According to PBEsol on HSE06 geometries, Mn on Ga's site next to O on N's site in wurtzite GaN in P63mc (charge +1, spin 2, about Cs symmetry, nucleus: Ga with 4 N at 1.94 to 1.98 Å, 3.13 Å from the atom with the most spin, mean of 2 alike) has a CQ(⁶⁹Ga) of 10.4 MHz and a spin density integrated over the atom's Voronoi cell of 0.005 electrons.
According to HSE06-D3(BJ)//r2SCAN+rVV10, the reaction O-H* + Ti(OMe)4 → O-Ti(OMe)3* + MeOH (first ligand exchange) on hydroxylated α-Al2O3(0001), with 15.3 bridging OH per nm² (1.37 nm² cell) has a calculated pre-reaction bandgap of the thin slab with surface states included of 5.65 eV, a pre-reaction HOMO level of the slab relative to E_vac of -6.32 eV, a slab LUMO energy relative to vacuum before the reaction step of -0.67 eV, a calculated gap between the highest occupied and lowest unoccupied levels of the thin slab at the transition state (surface states included) of 5.16 eV, a calculated thin-slab band gap including surface states after the reaction and removal of any gaseous product of 5.56 eV and a slab HOMO energy vs. vacuum after reaction (any gas-phase product removed) of -6.72 eV.
According to rev-vdW-DF2, CH₃CH₂O(ad) on a Rh(111) slab preloaded with 1.9 C5H4Et groups per nm² (in-plane cell area 1.57 nm²) (remark: this method missed its lab check on clean surfaces; the clean surface's cell may differ in width) has a ΔΔE_ads vs. clean surface (positive = weaker binding) of 0.23 eV.
According to hybrid DFT (HSE06), Sc on Ta's site in Ta3N5 in Cmcm (on the 4c site with 6 N neighbours at a mean 2.08 Å, with the pure elements as reservoirs) (remark: a lower state may be missing; a hybrid suits this metal reservoir poorly; not checked against measurements) has a defect formation enthalpy with the Fermi energy at midgap of 0.47 eV, a q minimizing the formation energy E_f(q) at EF = Eg/2 above the VBM of -2 e and a formation energy at the VBM for charge state -2 of 2.74 eV.
At the PBE0-D3(BJ)//ωB97X-D3(BJ) level, gaseous CuCp(NCMe) (name: (acetonitrile)(cyclopentadienyl)copper) (remark: not checked against measurements) shows an E(neutral) − E(anion) at the rearranged anion geometry of 2.28 eV.
At the DFT (r2SCAN) level, an O atom (bonded to 2 Ga and 1 Zn; 2.87 Å from the defect) at an O vacancy (charge 0; the missing O was bonded to 2 Ga and 2 Zn; nearest metals Zn at 1.5 Å, Ga at 1.5 Å, Zn at 2.3 Å, Ga at 2.3 Å and Ga at 3.5 Å) in a-In–Ga–Zn–O with cation ratio In:Ga:Zn = 1:3:2 (remark: such values missed their lab check; a learned potential made the glass) shows a C_Q (e²qQ/h) of ¹⁷O of 4.59 MHz and a quadrupolar asymmetry of 0.73.
According to r2SCAN+rVV10, the band of the bend of GeH bonded to three Si (2 modes per cell) at the reacting site before the step O-H* + SiMe3(NMe2) → O-SiMe3* + HNMe2 on Si₀.₅Ge₀.₅(100) with each dimer bearing OH at its Si end and H at its Ge end, on alternating sides from dimer to dimer along the row (in-plane cell area of 1.2 nm²) (remark: one random arrangement of the alloy) has a mean harmonic wavenumber weighted by IR intensity of 563 cm-1 and a harmonic frequency of the deuterated isotopologue (D replacing H) of 403 cm-1.
At the ωB97X-D3(BJ) level, the vapor-phase oxidative addition (OA) step Rh(CH₂CHCH₂)(CO)₂ + HBr → RhH(CH₂CHCH₂)Br(CO)₂ shows a Rh partial charge in the first reactant (Hirshfeld scheme) of 0.16 e, a length of the reacting Br–H bond in the second reactant of 1.42 Å, a Mayer bond order of the second reactant's reacting bromine–hydrogen bond of 0.99 and a q_Hirshfeld(Br) in reactant 2 of -0.10 e.
At the DFT (r2SCAN) level, a Zn atom (bonded to 4 O; 3.49 Å from the defect) at interstitial H (charge -1; as a hydroxyl; nearest metals Zn at 2.4 Å, Zn at 2.6 Å, Zn at 2.7 Å, Zn at 2.7 Å and Zn at 2.7 Å) in amorphous GaZnO_x (Ga/Zn = 1/5) (remark: not checked against measurements; a learned potential made the glass; metals trap two of the electrons, and in HSE06 such forms are almost never as stable as charge +1; includes a lasting rearrangement of the glass; without the cell's charged background, about 0.2 eV higher per unit of positive charge; with the core hole its sign may differ) shows a ΔEB(Zn 1s, initial state) with respect to the pristine-film Zn average of 0.29 eV and a Zn 1s binding energy shift in the initial-state approximation, relative to the same atom without the defect of 0.76 eV.
At the HISS level, the (Ti_Si + C_Si) complex in beta-Si₃N₄ (total magnetic moment 0 μB for q = 0 and 1 μB for q = -1, metastable configuration at q = -1) (remark: such barriers missed their lab check, and real ones can be far lower) shows a classical thermal barrier for electron capture from the 1D configuration-coordinate model, starting charge state 0 of 1.45 eV, a Marcus barrier for electron capture in charge state 0 of 1.30 eV and a Marcus barrier for hole capture in charge state -1 of 2.37 eV.
At the HSE06 on r2SCAN+rVV10 geometries level, polar orthorhombic (Pca21) ZrO2 with N on 3.12% of the anion sites and F on 3.12% of the anion sites (stress-free, Zr32O60N2F2 cell, uniform polarization reversal with oxygen crossing the cation planes, through Pbcm) (remark: not checked against measurements) shows a polarization reversal barrier of 161.3 meV per formula unit.
According to r2SCAN+rVV10, SiH₂Cl₂ adsorbed on AlN(10-10) carrying a single NH₂ on every top-layer Al and a single H on every top-layer N (1.08 intact molecules per nm²) (remark: partly dissociated, with a bond stretched by over 18%) has a surface preparation energy (distortion to the adsorption geometry) of 2.08 eV, a deformation energy of the adsorbate of 3.32 eV, an E_int between the deformed adsorbate and surface of -6.43 eV, a nonlocal dispersion contribution to the adsorption energy of -0.40 eV, an adsorption ΔZPE of 0.08 eV and a highest harmonic wavenumber of the adsorbate of 2304 cm-1.
At the DFT (r2SCAN) level, the metal with the most spin at an O vacancy holding one H (charge 0; with one electron trapped on metals) in amorphous In-Zn oxide (In:Zn = 1:2) (remark: not checked against measurements; a learned potential made the glass; this method's Ga and In couplings were 30 to 70% too small in two measured radicals; the isotropic part lacks core polarization; such forms are almost never the stable ones; some sites may ionize in a larger cell) shows an isotropic hyperfine coupling constant of ¹¹⁵In, mean over 6 sites where the atom is In of 2550 MHz, an A_iso(¹¹⁵In) (min. of 6 sites where that metal is In) of 1425 MHz, a ¹¹⁵In isotropic hyperfine constant A_iso (highest of the 6 sites at which that atom is In) of 5342 MHz and a 1σ of the ¹¹⁵In Fermi-contact hyperfine coupling across 6 sites where that is In of 1439 MHz.
According to r2SCAN+rVV10, a slab model of the antipolar orthorhombic Pbca HfO₂ (010) surface (free-standing, 6 cation layers) (indices for (a, b, c) = (10.0, 5.2, 5.0) Å, substitutional NH on O sites, 2 per 50 Å² on each side) (remark: not checked against measurements; sensitive to the arrangement of H; the k-mesh can miss a band edge) has an ionisation energy I (mean of top and bottom faces) of 6.74 eV, an electron affinity averaged over both surfaces of 2.99 eV and a calculated band gap (counting any surface states) of 3.8 eV.
According to harmonic transition-state theory on RPBE//rev-vdW-DF2, the reaction Ti(N(CH3)2)2Cl2* → Ti(N(CH3)2)Cl2* + N(CH3)2* on Al-terminated γ-TiAl(110) precovered with 17.5 Al per nm² (1.37 nm² cell) (remark: may be too fast, as any rise to the separated fragments isn't counted) has a log10 of the reactive sticking coefficient at 300 °C of -14.5.
According to PBE0-D3(BJ)/SMD//B3LYP-D4, the aqueous cleavage of the Si-O bond of Si(OH)3-OC2H5 (a cluster model of deposited SiO2) by water (microsolvated by 3 additional waters, in pure water, associative channel) (remark: this method missed its lab check; the change with temperature is unreliable) has a log₁₀(k_TST/s⁻¹) per bond (pure H₂O, 80 °C) of -2.1 and a log₁₀(k_TST/s⁻¹) per bond (pure H₂O, 160 °C) of -1.2.
According to DFT-PBEsol, a 5-atom Nb cluster on bare TiC(100) (lowest form found, unreacted with the surface) (remark: the same calculation in r2SCAN+rVV10 missed its lab check) has an Eb = [n E_adatom/slab − E_cluster/slab − (n − 1) E_slab]/n of 1.06 eV, an energy required to detach a single atom from the cluster onto the bare surface as an isolated adatom of 0.93 eV and an energy per atom relative to the bulk metal of 1.22 eV.
According to optB88-vdW//rev-vdW-DF2, SiBr₃I* → SiBr₃* + I* on the Si-terminated Mo₅Si₃(110) surface (remark: the same calculation in rev-vdW-DF2 missed its lab check; DFT didn't follow the whole path) has an activation barrier relative to the adsorbed reactant of 0.08 eV and an energy of the activated complex relative to the reactant in the gas phase of -0.77 eV.
According to DFT (r2SCAN), an added In atom in AlTi₂N in No. 194 (having replaced one Al by kick-out, that Al pushed off its site) has an atomic magnetic moment of indium of 0 Bohr magnetons, a relaxation volume ΔV_rel of 17.2 Å³, a shortest indium-titanium distance of 2.84 Å and a shortest indium-aluminum distance of 3.00 Å.
According to RPBE//r2SCAN+rVV10, the reaction YI* + 2 F* → Y vacancy + YF2I(g) at a top Y atom (originally bonded to 3 O and 3 F) on fluorinated (111) surface of cubic bixbyite Y₂O₃, 3.1 F atoms/nm² (surface area of 1.94 nm² per cell) (remark: not checked against measurements; a state may be metastable) has an energy to desorb the etch product of 5.81 eV.
According to RPBE//rev-vdW-DF2, Al(N(CH3)2)(acac) adsorbed on Al/Ru-terminated RuAl(110) (acac: acetylacetonate) (remark: the same calculation in rev-vdW-DF2 missed its lab check) has a formation energy w.r.t. Al(s) + CH₄(g) + H₂O(g) + NH₃(g) + H₂(g) of 5.84 eV.
At the harmonic transition-state theory on optB88-vdW//rev-vdW-DF2 level, the reaction N2O* → NO* + N* on Ru(0001) precovered with 5.9 Cl per nm² (1.02 nm² cell) (remark: the same calculation in rev-vdW-DF2 missed its lab check on clean surfaces' barriers) shows a log10 of the forward rate coefficient in s⁻¹ at 200 °C of 10.9, a log10 of the forward rate coefficient in s⁻¹ at 300 °C of 11.1, a log10 of the forward rate coefficient in s⁻¹ at 400 °C of 11.2, a log10 of the reverse rate constant in s⁻¹ at 300 °C, per site at unit coverages of -5.3 and a base-10 logarithm of the reaction probability per incident gas molecule at 300 °C, if not blocked by the layer of 0.0.
At the harmonic transition-state theory on rev-vdW-DF2 level, the SiH₃SiHSiH₃–H bond-breaking step Si₃H₈* → SiH₃SiHSiH₃* + H* on Si-terminated CoSi₂(111) with 3.4 acac nm⁻² preadsorbed (1.49 nm² cell, acac: acetylacetonate) (remark: this method missed its lab check on clean surfaces' barriers; the layer has a lower arrangement that the search missed; the barrier may be too high, as the path starts above the reactants' lowest state; the surface itself rearranges; the layer rearranges into a higher form than its reference, and a lower one may exist; the barrier may be too low, as DFT didn't follow the whole path) shows a log10 of the forward rate coefficient in s⁻¹ at 200 °C of 2.4, a log10 of the forward rate coefficient in s⁻¹ at 300 °C of 3.9, a log10 of the forward rate coefficient in s⁻¹ at 400 °C of 5.0 and a base-10 logarithm of the reaction probability per incident gas molecule at 300 °C, if not blocked by the layer of -9.7.
According to r2SCAN on r2SCAN+rVV10 geometries, a surface F atom (bonded to Si, and to Hf of the adsorbate; 0.1 Å above the adsorbate-free surface's top heavy atom) beside intact adsorbed Hf(MeCp)2Me(OMe) on non-crystalline SiO₂ carrying 4.1 fluorine atoms per nm² of surface (areal coverage of 0.69 per square nanometer) (remark: one small patch, and a learned potential made the glass; the surface is metastable, as it has a lower form; partly dissociated, with a bond stretched by over 18%) has a ground-state Bader charge of F of -0.82 e and a Bader charge on core-ionised F, counting the hole's positive charge of -0.04 e.